Simulation summary

With TPSS, we obtain for K2ClBr in P4/mmm, no. 123 a volume of 36 Å³/atom.